First-principles data

Compound & Symmetry & System & Theory & Remark & Result \\
\hline
half-Heusler AuMgSn & - & - & r2SCAN + SOC & not checked against measurements & AFS (sum of spin-up and spin-down) 24.2 Å⁻²; ⟨vF⟩ 10.5 ×10⁵ m/s; DOS at EF 0.335 states/(eV atom) \\
the reaction Al(acac)I* → AlI* + acac* on Al/Co-terminated CoAl(110) & - & acac: acetylacetonate & harmonic transition-state theory on rev-vdW-DF2 & this method missed its lab check on barriers; the saddle has no imaginary mode on a rigid slab; DFT didn't follow the whole path & log10(k_rev/s⁻¹) at 300 °C, per site at unit coverages 10.4 \\
gaseous Sn(dmamp)⁺ & - & singlet, cation of: (1-dimethylamino-2-methyl-2-propoxo)tin & ωB97X-D3(BJ) & - & Hirshfeld charge on Sn 0.69 e; Hirshfeld charge on the 1-dimethylamino-2-methyl-2-propoxo ligand 0.31 e \\
hydrolysis of the Si–N bond in the SiCN cluster model Si(OH)3-NHCH3 by H2O in aqueous solution & - & microsolvated by 3 additional waters, in pure water, associative channel & ωB97M-V/SMD//B3LYP-D4 & this method missed its lab check & ΔEel(separated reactants → reactant complex) -48.4 kJ/mol; ΔEel(separated reactants → TS1, Si–O formation + H transfer) -9.1 kJ/mol; electronic energy of INT1 (adduct) relative to the isolated reactants -14.7 kJ/mol; ΔE(TS2, 2 H transfers) relative to separated reactants -10.3 kJ/mol; electronic energy of the adduct intermediate IM2 with respect to the separated reactants -82.2 kJ/mol; electronic energy ΔE of the third TS (rupture of the Si–N bond) measured from the isolated reactants -57.4 kJ/mol \\
Ag at the Cu/rock-salt TaN coincidence interface (Cu(111) ∥ TaN(111), Ta-terminated) & - & interfacial solute density of one atom per 0.72 nm², 13:9 surface cells in coincidence at 13.9°, TaN side strained by -2.3% and -2.3% & RPBE & the same calculation in r2SCAN missed its lab check; an idealized interface, with no sites tried inside the TaN; the partner has distorted; the conductor would break within itself first & ΔW_sep per solute atom (Rice-Wang), solute on the Cu fracture surface, negative for embrittlement -0.31 eV \\
bare monoclinic HfO2(-111) & - & O atom (in C5HF6O2; bonded to C, and to Hf of the surface; one of 2 alike) of reacted hexafluoroacetylacetone (enol) (split into C5HF6O2 (on Hf) and H (on O)), coverage 0.76 per nm² & HSE06 ΔSCF on r2SCAN+rVV10 geometries & not checked against measurements; other products may be lower; less sure, as electrons probably drifted into a level that the hole pulls down & core-level O 1s binding-energy shift (relative to O bonded to C in gaseous Hhfac) -1.53 eV \\
AlGeY & Cmcm & r2SCAN-optimized geometry with lattice parameters a < c < b & GGA-PBEsol & - & ballistic conductance per unit area across the (111) plane 0.396 ×10¹⁵ S/m² \\
bare Cu(111) & - & tetrakis(dimethylamido)hafnium adsorbed on a full inhibitor layer of methanesulfonic acid (bound by MeSO3H → CH3SO3* + ½ H2; 5.4 per nm²), 1.48 nm² cell, gas at 10 Pa & transition-state theory on optB88-vdW//r2SCAN+rVV10 & not checked against measurements; the reference layer relaxed to a lower form; with estimated vibrations & base-10 logarithm of the equilibrium fractional coverage of the intact adsorbate at 250 °C, without reactions -8.1 \\
diamond cubic Si & Fd-3m & interstitial Ru, charge +1, spin 1/2, about D2d symmetry, nucleus: Si with 4 Si at 2.35 to 2.38 Å and 1 Ru at 2.77 Å, 2.77 Å from the atom with the most spin, mean of 2 alike & DD-PBE0 on HSE06 geometries & rough, as it's sensitive to the k-mesh; the isotropic part lacks core polarization & isotropic hyperfine interaction with the ²⁹Si nucleus -2.80 MHz; ²⁹Si anisotropic HFCC A_aniso (A∥ = A_iso + 2A_aniso) -2.21 MHz \\
gaseous W2Cl8O2, the dimer of WOCl4 & - & from the crystal with space group I4, 1 formula unit per primitive cell & rev-vdW-DF2 & - & dipole moment 4.12 D; lowest harmonic frequency 6 1/cm \\
BN & F-43m & vacancy of N, charge +1, atom: B with 3 N at 1.52 Å, 1.7 Å from the defect & PBEsol ΔSCF on r2SCAN geometries & such values missed their lab check, which had only other elements & change in boron 1s binding energy from its perfect-crystal value 0.30 eV \\
amorphous form of InGaZnO4 & - & Ga atom (with a share of the trapped electrons; neighbours O at 1.84, 1.88 and 1.96 Å; nearest metal Zn at 2.66 Å; 1.52 Å from the defect) at an O vacancy (charge 0; the missing O was bonded to 1 In, 1 Ga and 2 Zn; nearest metals Ga at 1.5 Å, Zn at 1.7 Å, In at 2.3 Å, Zn at 2.6 Å and Zn at 3.3 Å) & r2SCAN ΔSCF & not checked against measurements; a learned potential made the glass & Ga 2p core-level shift (CLS) from the mean Ga binding energy in the pristine film -0.69 eV \\
zinc-blende BP & - & Mg_i defect, defects of charge +2 at 1 × 10²⁰ cm⁻³, no scattering by free electrons or holes & HSE06 (partly with r2SCAN force constants) + T-matrix and Boltzmann transport & the same calculation in r2SCAN missed its lab check on dopants that give free carriers; from a small supercell, whose images affect the defect strongly & mean phonon scattering rate at 1.5 THz due solely to defect-induced IFC changes 0.024 ns⁻¹; mean phonon scattering rate at 2 THz due solely to defect-induced IFC changes 0.076 ns⁻¹; mean phonon scattering rate at 3 THz due solely to defect-induced IFC changes 0.41 ns⁻¹; mean phonon scattering rate at 4 THz due solely to defect-induced IFC changes 1.4 ns⁻¹; mean phonon scattering rate at 6 THz due solely to defect-induced IFC changes 10 ns⁻¹; mean phonon scattering rate at 8 THz due solely to defect-induced IFC changes 63 ns⁻¹ \\
the gas-phase protolysis Rh(CH2CHCHCH2)Cp + HCOOH → Rh(CH2CHCHCH2)(HCOO) + CpH & - & - & ωB97X-D3(BJ) & - & S(TS) − S(separated reactants) at 298 K and 1 bar on the singlet spin surface -171.1 J/(mol K); vibrational zero-point component of Δ‡H on the singlet PES referenced to the separated reactants -12.3 kJ/mol \\
perovskite cell of 8 SrTiO3 units with 4 of its strontium atoms replaced by calcium & - & epitaxial (001) film, in-plane biaxial strain of +1%, single quasirandom supercell in space group Pm, a ≤ b in pseudocubic notation & GGA-PBEsol & not checked against measurements; the perovskite cell's tilts and polarity may come from its cation order; for one orientation of the dopants; the cell is polar, so this may be a frozen ferroelectric's response; omits the quantum motion that keeps real SrTiO3 non-polar; includes local shifts around the defects & P_ionic from formal oxidation states 31.8 μC/cm2 \\
the gas-phase dissociation RhOI2 → RhOI + I & - & - & B2GP-PLYP-D3(BJ)//ωB97X-D3(BJ) & not checked against measurements & 0 K bond dissociation energy 2.17 eV \\
P21/c Hf0.5Zr0.5O2 with 3.12% of the cations replaced by Mg, charge-balanced by O vacancies at 1.56% site concentration & - & epitaxially strained to the (001) plane of the polar phase at +1% biaxial strain, in its own lowest-energy orientation, single Zr16Hf15MgO63 SQS & r2SCAN+rVV10 & not checked against measurements & tr(ε^S)/3 (static, relative) 18.8; clamped static out-of-plane κ for the long axis along the film normal and the 2-fold axis in the film plane 15.7; ⟨ε∞⟩ 4.69; minimum principal static dielectric constant (clamped, constant strain) 15.4; middle eigenvalue of the static dielectric tensor at fixed strain 20.4; largest principal static dielectric constant at fixed strain 20.7 \\
protonolysis reaction Rh(CH2CHCH2)3(g) + N2H4(g) → Rh(CH2CHCH2)2(NH2NH)(g) + CH3CHCH2(g) & - & - & ωB97M-V//ωB97X-D3(BJ) & this method missed its lab check on transition metals' reaction enthalpies & enthalpy change from reactants to products at 298 K 22.5 kJ/mol; reaction free energy ΔG at 100 °C and 1 bar 17.3 kJ/mol; reaction free energy ΔG at 200 °C and 1 bar 15.9 kJ/mol; reaction free energy ΔG at 300 °C and 1 bar 14.5 kJ/mol; reaction free energy ΔG at 400 °C and 1 bar 13.0 kJ/mol \\
monoclinic Ga2O3 & - & (Be_Ga + S_O) complex, charge +3, at a 6-fold site of Ga and a 4-fold site of O, C1 but nearly Cs symmetry, local vibrational mode: the highest of 3 & HSE06 at r2SCAN's lattice & its lab check passed, but had no case like this; the structure may be metastable in r2SCAN & wave number within the harmonic approximation 959 1/cm \\
SiH2F2 on Si-terminated TaSi2(10-12) & - & - & detailed balance with unit sticking on optB88-vdW//rev-vdW-DF2 & the same calculation in rev-vdW-DF2 missed its lab check on binding energies & log10 of the rate constant for desorption in s⁻¹ at 200 °C 10.3; log10 of the rate constant for desorption in s⁻¹ at 300 °C 11.4; log10 of the rate constant for desorption in s⁻¹ at 400 °C 12.2 \\
corundum (Al2O3) & - & Hf_Al defect, lowest-energy configuration for each charge state & HSE & not checked against measurements & relaxation volume at charge +1, Fermi level at the top of the valence band 10.3 Å3; trace of the relaxation volume tensor for q = +1, EF at the CBM 18.5 Å3; strain derivative of the defect formation energy, dE_f/dε, for biaxial tension in the (001) plane, q = +1, EF at the VBM -205 meV/%; dE^f/dε under [100] uniaxial tension, charge state +1, EF = EV -72 meV/% \\
gaseous PHF2⁺ & - & doublet, cation of: difluorophosphine & ωB97X-D3(BJ) & - & harmonic vibrational wavenumber (mode 1 of 6, in increasing order) 363 1/cm; harmonic vibrational wavenumber (mode 2 of 6, in increasing order) 822 1/cm; harmonic vibrational wavenumber (mode 3 of 6, in increasing order) 864 1/cm; harmonic vibrational wavenumber (mode 4 of 6, in increasing order) 1002 1/cm; harmonic vibrational wavenumber (mode 5 of 6, in increasing order) 1098 1/cm; harmonic vibrational wavenumber (mode 6 of 6, in increasing order) 2366 1/cm \\
NiAl & Pm-3m & Ta on Ni's site at the antiphase boundary on (112), with a shift of 1/2[11-1] & RPBE on r2SCAN geometries & not checked against measurements; may be too low, as whole planes slid & ΔE_seg (site adjacent to the fault plane, nearest position, negative = segregation favored) -1.219 eV \\
amorphous In-Ga-Zn oxide (In:Ga:Zn = 2:1:2) & - & In atom (bonded to 5 O at 2.07 to 2.32 Å), defect-free, quenched sample 1 & r2SCAN with semicore states & such values missed their lab check, which had only other elements; a learned potential made the glass & ¹¹⁵In quadrupole coupling C_Q (eQV_zz/h) 268 MHz \\
a single Rh adatom on Rh(111) with Ta in a quarter of its top layer & - & - & transition-state theory on r2SCAN+rVV10 with PBEsol's prefactor & not checked against measurements; the program warned about an electronic state; the slab's magnetism may be an artefact; the added element's arrangement is assumed & rate constant k_hop(25 °C) per path, easiest direction 210 s⁻¹; rate constant k_hop(100 °C) per path, easiest direction 22000 s⁻¹; rate constant k_hop(250 °C) per path, easiest direction 4.3e+06 s⁻¹; rate constant k_hop(400 °C) per path, easiest direction 8.1e+07 s⁻¹ \\
Cu2LiSi & Fm-3m & r2SCAN lattice parameters and atomic positions & r²SCAN & - & ballistic conductance per unit area across the (001) plane 0.813 ×10¹⁵ S/m²; ballistic conductance per unit area across the (110) plane 0.814 ×10¹⁵ S/m²; ballistic conductance per unit area across the (111) plane 0.837 ×10¹⁵ S/m² \\
5-layer MoSe2 with AbA BcB CaC AbA BcB stacking & - & anion positions in capital letters, lowest atomic plane first & LDA & not checked against measurements & lattice constant set equal to that of the freestanding monolayer 3.244 Å; electrostatic potential difference (vacuum above minus vacuum below) -276.2 mV; 2D electric polarization along the upward surface normal -2.446 pC/m \\
Ruddlesden-Popper Sr3Ti2O7 with 4 Ba for Sr in 2 formula units & - & lowest arrangement found, stress-free, space group Fmm2, the ideal Ruddlesden-Popper cell's axes a ≤ b & GGA-PBEsol & the same calculation in r2SCAN+rVV10 missed its lab check; functionals disagree on whether it's polar; the cell is polar, so this may be a frozen ferroelectric's response & soft-mode frequency (E ∥ a) 73 1/cm; wavenumber of the soft transverse optical phonon polarised along b 73 1/cm; soft phonon frequency for polarization along c 165 1/cm; soft-mode fraction of the ionic dielectric constant along a 0.40; relative contribution of the soft mode to the lattice dielectric constant along b 0.40; soft-mode share of the c-axis lattice permittivity 0.33 \\
gaseous SiF2(SH) & - & name: difluoro(sulfanyl)silicon & r2SCAN-D4//ωB97X-D3(BJ) & not checked against measurements & vertical ionisation energy (VIE) 9.27 eV; adiabatic ionization energy 8.03 eV; EA_vert 1.27 eV; adiabatic electron affinity 2.11 eV; vertical detachment energy (VDE) of the anion 2.76 eV \\
the gas-phase reaction NiBr → Ni + Br & - & - & PBE0-D3(BJ) & a ground state's spin is unsure & bond dissociation energy at 298 K (as an enthalpy) 320.1 kJ/mol; reaction entropy ΔSr (298 K, 1 bar) 98 J/(mol K) \\
PdSi & Pnma & [010](101) slip, interplanar spacing at the slip plane 1.55 Å, lattice parameters b < a < c & LDA on r2SCAN geometries & not checked against measurements & unstable stacking energy, atoms relaxed laterally as well as along the fault normal 1078 mJ/m² \\
wz-Al0.67Sc0.33N:Zn,Ti with 8.33% Zn and 8.33% Ti as percentages of all cation sites & - & stress-free, Al24Sc16Ti4Zn4N48 SQS supercell, one configuration, monodomain & GGA-PBEsol & not checked against measurements; functionals disagree widely & piezoelectric tensor element e33 3.55 C m⁻² \\